We ran DFT-LDA on a rutile cell of 16 TiO<sub>2</sub> formula units with 2 Ti replaced with Al and 1 O atom removed (lowest arrangement found, (001) film at +1% biaxial strain, space group Fmm2, the ideal rutile cell's axes a ≤ b, single domain at 0 K and fixed strain) (remark: the same calculation in r2SCAN+rVV10 missed its lab check; the rutile cell can't hold a distortion that may lower it; a very soft mode makes the permittivity uncertain normal to the film; functionals disagree over twofold along one direction; functionals disagree on whether it's polar; the cell is polar, so this may be a frozen ferroelectric's response; undoped rutile TiO2 comes out much too soft) and found that its lowest principal static permittivity is 66.3, its middle principal static permittivity is 163 and its highest principal static permittivity is 1260.
When perovskite SrTiO<sub>3</sub> with 4 Sr replaced by Ca in a supercell of 8 formula units (one quasi-random cell, (110) film at +2% biaxial strain, space group P1, pseudocubic axes a ≤ b, single domain at 0 K and fixed strain) is calculated with DFT-LDA (remark: the same calculation in r2SCAN+rVV10 missed its lab check; the perovskite cell's tilts and polarity may come from its cation order; for one orientation of the dopants; the cell is polar, so this may be a frozen ferroelectric's response; omits the quantum motion that keeps real SrTiO3 non-polar), the lowest principal static permittivity is 45.2, the middle principal static permittivity is 138 and the highest principal static permittivity is 339.